First-principles data

[transition-state theory on r2SCAN+rVV10] a-SiCN:H with 39 at.% H (modeled as Si36N22C28H54), reaction Si-CH3 + CH3OH → Si-OCH3 + CH4 of one molecule with one Si-CH3 bond, at one 1.86 Å bond picked as typical, with the attacked Si bonded to 3 N and 1 C, and the leaving C to 3 H and 1 Si at angles of 109°, 112° and 113° to the bond (remark: not checked against measurements; the glass is a bond-switching model; no tunnelling or back reaction): common logarithm of the preexponential factor A in s⁻¹ (T = 25 °C, zero-point contribution included) = 12.6, base-10 logarithm of the unimolecular rate constant in s⁻¹ for reaction of the pre-reactive complex at 400 °C = -5.9, log10 of the reaction rate per bond in s⁻¹ at 400 °C, in equilibrium with the gas at 1 bar = -8.5, common logarithm of the preexponential factor A in s⁻¹ (T = 400 °C, zero-point contribution included) = 11.5, base-10 logarithm of the unimolecular rate constant in s⁻¹ for reaction of the pre-reactive complex at 900 °C = 1.2, log10 of the reaction rate per bond in s⁻¹ at 900 °C, in equilibrium with the gas at 1 bar = -2.9